Computed values

compound & case & theory & remark & harmonic wavenumber (intensity-weighted mean) [cm-1] \\
\hline
Si(100)-(2×1):H with one H bonded to each Si of every dimer & band of the bend of CH bonded to two C (mixed with the C-O stretch of O bonded to C and Ir; the higher in wavenumber of 2 such; 2 modes per cell) at the reacting site after the step Si-H* + Ir(acac)3 → Si-Ir(acac)2* + Hacac, cell area 1.2 nm² & DFT (PBEsol) & the product may have lower forms & 1169 \\